Calculated properties

| Formula | Case | Method | Remark | Result |
|---|---|---|---|---|
| InGaZnO4 (amorphous) | Zn atom (bonded to 4 O; 3.41 Å from the defect) at interstitial H (charge -1; as a hydroxyl; nearest metals Ga at 2.2 Å, Zn at 2.3 Å, Ga at 2.7 Å, Ga at 2.7 Å and In at 3.0 Å) | HSE06 on r2SCAN geometries | such values missed their lab check; a learned potential made the glass; metals trap two of the electrons, and in HSE06 such forms are almost never as stable as charge +1; the sign means little, as η is near 1 | ⁶⁷Zn quadrupolar coupling constant C_Q -25.5 MHz |
| In-Zn-O in the amorphous phase (In:Zn at. ratio 1:3) | Zn atom (bonded to 4 O; 2.66 Å from the defect) at interstitial H (charge -1; as H on metal; nearest metals Zn at 1.7 Å, Zn at 1.7 Å, Zn at 2.6 Å, Zn at 2.6 Å and Zn at 2.7 Å) | r2SCAN meta-GGA | such values missed their lab check; a learned potential made the glass; usually not the lowest form at this charge | ⁶⁷Zn quadrupolar coupling constant C_Q 14.3 MHz; η (EFG) 0.47 |